First-principles data

r2SCAN run on O2 Zr1 (No. 29), polar orthorhombic structure, axes b < c < a, in shear on (001) along [100], other stresses relaxed (remark: this method missed its lab check; the functionals may not fail in the same way) finished: ideal shear strength (first maximum of the true stress) = 4.50 GPa, ratio of ideal shear strength to shear modulus = 0.053
RPBE run on In1 N1 (No. 186), wurtzite structure, in shear on (0001) along [2-1-10], other stresses relaxed (remark: the same calculation in r2SCAN missed its lab check) finished: ideal shear strength (first maximum of the true stress) = 8.67 GPa